DFT results

According to PBEsol, tetragonal Sc2CaGe2 [P4mm] (with the lattice vectors of CaSc2Si2) (remark: doubtful: the gap is so narrow that the bands may be crossed or inverted) has a calculated smallest valence-to-conduction band gap at the same k-point of 0.535 eV. At the PBEsol level, rhombohedral TlYO3 [R32] shows an effective mass of electrons of 0.26 m_e.